Simulation summary

When tetragonal MnSbO4 (space group I4_1md) is calculated with r²SCAN+U, the band gap pressure coefficient is -1.3 meV/GPa and the theoretical V(dE_g/dV) is 0.26 eV.
We ran r²SCAN with spin–orbit coupling on tetragonal CuPd2Ni (space group P4/mmm) and found that its anisotropy constant K is -1.09 MJ/m³ and its E_MAE is -0.36 meV per magnetic atom.
When orthorhombic FeYB2 (space group Pnma) is calculated with r²SCAN with spin–orbit coupling, the anisotropy constant K is 0.069 MJ/m³ and the E_MAE is 0.020 meV per magnetic atom.
We ran r²SCAN with spin–orbit coupling on orthorhombic GaFe2La (space group Pmma) and found that its anisotropy constant K is 0.52 MJ/m³, its E_MAE is 0.12 meV per magnetic atom, its magnetocrystalline anisotropy field μ₀H_A is 2.0 T, its magnetic hardness parameter κ is 1.23 and its theoretical limit of the magnetic energy product (BH)_max is 86 kJ/m³.
We ran DFT-r2SCAN on the 197Au Mössbauer effect in rhombohedral AuPtMg4 (space group R-3m) and found that its electric quadrupole splitting at the gold nucleus is 0.10 mm/s, its gold electric field gradient (Vzz) is 0.95 ×10²¹ V/m² and its gold electric field gradient (EFG) asymmetry parameter is 0.00.
When monoclinic NaTeCl6 (space group C2/m) is calculated with r²SCAN+rVV10, the nearest-neighbour Te–Cl distance is 2.44 Å and the nearest-neighbour Na–Cl distance is 2.76 Å.
We ran HSE06 with spin–orbit coupling on orthorhombic Rb2P3 (space group Fmmm) and found that its ni(600 K) is 1.4e+14 cm^-3.
We ran DFT-r2SCAN on tetragonal Al4Ni5Ti (space group P4/mmm) and found that its Néel temperature is 112 K.
When rucklidgeite (PbBi2Te4) (space group R-3m) is calculated with HSE06 with spin–orbit coupling, the a-axis Seebeck coefficient αa (undoped, T = 900 K) is 15 μV K⁻¹.
When Nb4AuInC2 (space group P-6m2) is calculated with DFT-r2SCAN, the carbon electric field gradient (Vzz) is 0.01 ×10²¹ V/m².
We ran DFT-r2SCAN on La5Ir2 (space group C2/c) and found that its iridium electric field gradient (Vzz) is 28.0 ×10²¹ V/m², its iridium electric field gradient (EFG) asymmetry parameter is 0.59, its absolute value of eQV_zz/h at the iridium nucleus is 552 MHz and its highest NQR transition frequency for Ir is 292 MHz.
When tetragonal PdIr2V2 (space group P4/mbm) is calculated with DFT-r2SCAN, the absolute value of eQV_zz/h at the iridium nucleus is 85.6 MHz, the highest NQR transition frequency for Ir is 43.3 MHz, the palladium electric field gradient (Vzz) is -0.43 ×10²¹ V/m², the palladium electric field gradient (EFG) asymmetry parameter is 0.00, the absolute value of eQV_zz/h at the palladium nucleus is 6.80 MHz and the highest NQR transition frequency for Pd is 2.04 MHz.
We ran r²SCAN with HSE06 band edges on a Mn-on-Ga substitution in cubic Ga4AsP3 (space group P-43m) (at the chemical potential limit most favorable to the defect) and found that its formation energy at the VBM for charge state +1 is 1.35 eV and its formation energy at the VBM for charge state 0 is 1.27 eV.
When K2Mg(H2P2O7)2·2H2O (space group P-1) (at 300 K) is calculated with DFT-r2SCAN, the a-axis lattice thermal conductivity of a single 100 nm grain is 1.4 W/mK and the single-grain lattice thermal conductivity κl (c axis, 100 nm grain) is 1.4 W/mK.
When the 193Ir Mössbauer effect in triclinic IrRh5Nb4 (space group P-1) is calculated with DFT-r2SCAN, the electric quadrupole splitting at the iridium nucleus is -0.78 mm/s, the iridium electric field gradient (Vzz) is -4.57 ×10²¹ V/m² and the iridium electric field gradient (EFG) asymmetry parameter is 0.81.
We ran DFT-HSE06 on a Tl antisite on the Se site in rhombohedral DyTlSe2 (space group R-3m) (remark: further charges may be stable; 4f levels left out) and found that its (0/-) acceptor level above the valence band is 0.99 eV, its (0/-) acceptor level below the conduction band is 0.71 eV, its (-/2-) double acceptor level above the valence band is 1.08 eV, its (-/2-) double acceptor level below the conduction band is 0.62 eV, its (2-/3-) triple acceptor level above the valence band is 1.28 eV and its (2-/3-) triple acceptor level below the conduction band is 0.42 eV.